Calculated properties

Q: What does r²SCAN give for Pd6Au5Sn (Immm)?
A: The D(E_F) is 0.25 per eV per atom.